We ran r²SCAN+rVV10//rev-vdW-DF2 on Ti(cyclo[CCHCHCHCH]) adsorbed on Si/Ti-terminated Ti5Si3(0001) (remark: the same calculation in rev-vdW-DF2 missed its lab check; run without spin, with rev-vdW-DF2's change with spin added; the program warned about an electronic state) and found that its formation energy (against Ti(s), CH4(g) and H2(g)) is 4.47 eV.
We ran ωB97M-V//r²SCAN+rVV10 on the reaction Al(acnac)* + 2 F* → Al vacancy + AlF2(acnac)(g) (acnac = 4-iminopent-2-en-2-olate) at a top Al atom (originally bonded to 3 F and 3 O) on fluorinated α-Al₂O₃(0001), θ(F) = 10.2 nm⁻² (in a rebuilt form of the surface, 1.37 nm² cell) (remark: not checked against measurements; the surface has many rebuilt forms, and lower ones may exist) and found that its desorption energy of the etch product is 5.56 eV.
We ran r2SCAN meta-GGA on an In atom (bonded to 5 O at 2.05 to 2.21 Å) in non-crystalline In-Zn oxide of metal composition In:Zn = 5:1 (defect-free, quenched sample 7) (remark: such values missed their lab check, which had only other elements; a learned potential made the glass; the sign means little, as η is near 1) and found that its quadrupole coupling C_Q of ¹¹⁵In is 132 MHz and its field-gradient asymmetry η is 0.96.
When Ni substituting for Al at the Σ5 (310)[001] symmetric tilt grain boundary in L12 Al3Sc (1.89 solute atoms per nm²) is calculated with PBEsol + Landauer transport (remark: the same calculation in r2SCAN missed its lab check on pure metals' clean boundaries; may not be converged), the specific resistance added to the clean boundary's is 0.16 fΩ m², the specific resistance is 1.92 fΩ m², the mean electron reflection probability is 52.7 % and the Landauer conductance per area is 0.2748 ×10¹⁵ S/m².
When a surface Ge atom (bonded to 3 Ge, and to N of the adsorbate; 0.7 Å below the adsorbate-free surface's top heavy atom; one of 2 alike) beside the adsorbed product of the step N2H4 → NHNH2* + H* (N2H4 dissociates at a bond to H) on p(2×2) asymmetric-dimer reconstruction of clean Ge(100) (coverage 0.78 per nm²) is calculated with r²SCAN on r²SCAN+rVV10 geometries (remark: the product may have lower forms), the Bader charge of Ge (ground state) is 0.44 e, the Bader charge of Ge (with the core hole, counting its charge) is 0.20 e and the range of the initial-state Ge 3d5/2 shifts over the like atoms (highest less lowest) is 0.09 eV.
We ran rev-vdW-DF2 on HCOO on Mo(321) precovered with 1.2 ethylbenzene molecules per nm² (1.67 nm² cell, PhEt: ethylbenzene) (remark: this method missed its lab check on clean surfaces) and found that its formation energy (against H2O(g), CH4(g) and H2(g)) is -0.43 eV.
We ran RPBE//r²SCAN+rVV10 on the reaction OH* + phenol → OPh* + H2O (surface group's replacement) on hydroxylated rutile SnO₂(110) at terminal and bridging OH coverages of 4.7 and 4.7 per nm² (1.29 nm² cell) (remark: not checked against measurements; sensitive to the slab's thickness) and found that its adsorption energy before reaction (negative if bound) is 0.09 eV, its reaction energy (from the separated reactants to the separated products) is 0.77 eV, its reaction energy (from the separated reactants to the separated products, at the best site found) is 0.52 eV, its reaction energy (from the separated reactants to the adsorbed products, before desorption) is 0.54 eV and its desorption energy of the gaseous product is 0.23 eV.
We ran r²SCAN+rVV10//rev-vdW-DF2 on the reaction H2O2* → 2 OH* on Ir(111) precovered with 1.9 (MeCp) per nm² (1.61 nm² cell) (remark: the same calculation in rev-vdW-DF2 missed its lab check on clean surfaces' barriers; no saddle was found on the path) and found that its energy of the proposed path's top above the adsorbed reactant is 0.00 eV and its energy of the proposed path's top above the separately adsorbed products is 2.73 eV.
When cyclo-CH₂CH₂CH₂CHCH adsorbed on Pt(111) is calculated with rev-vdW-DF2 (remark: this method missed its lab check on binding energies), the harmonic free energy of adsorption at 10 Pa (200 °C) is -0.32 eV, the harmonic free energy of adsorption at 10 Pa (300 °C) is -0.04 eV and the harmonic free energy of adsorption at 10 Pa (400 °C) is 0.24 eV.
When the reaction Ga* + F* + CH3OH(g) → Ga(OCH3)* + HF(g) at the added Ga atom (originally bonded to 6 F) on (011̄2) GaF₃ with one additional GaF₃ unit (2.01 nm² cell) is calculated with RPBE//r²SCAN+rVV10 (remark: not checked against measurements; a state may be metastable), the reaction energy of the ligand's uptake is -0.06 eV.
We ran CCSD(T)//ωB97X-D3(BJ) on the gas-phase insertion SiH(CH3)3 + SiHCl → CH3SiH(CH3)SiHClCH3 and found that its reaction enthalpy at 298 K is -188.1 kJ/mol.
We ran HSE06 hybrid DFT on interstitial C in wurtzite BeO (space group P63mc) (remark: a lower state may be missing; this method missed its lab check) and found that its highest stable charge is 4 e and its lowest stable charge is -2 e.